Computed values

* Rh [#225], sheared along [11-2] on the (111) plane with hydrostatic pressure held at 8 GPa, remaining stresses relaxed, stress and strain referenced to the hydrostatically compressed crystal: r2SCAN Rh–Rh distance for the most elongated Rh–Rh neighbor pair under 14% shear strain 2.861 Å, Rh–Rh distance for the most elongated Rh–Rh neighbor pair under 17.5% shear strain 2.922 Å